First-principles data

F on O's site in Sr3O(CO4) (I4/mcm) (site 4c at 0 0 0, in the growth that favours it most) was studied in r²SCAN with HSE06 band edges (remark: further charges may be stable), where its E_form at the VBM (q = +1) equals -2.26 eV.
Within r2SCAN meta-GGA, a neutral Ru vacancy in Y3Ru (Pnma) (Ru-rich) is found to have a defect formation energy of 1.7 eV.